Formula; Case; Method; Remark; Thermodynamic transition level ε(+2/+1) referenced to the valence band maximum of monoclinic HfO2 [eV]
O vacancy near the interface of m-HfO2(001) on a-SiO2; 1.5 Å from interface 1, on the monoclinic HfO2 side; TASK; "one site in one model; a lower state of another sort isn't counted; the same calculation in HSE06 missed its lab check"; 3.09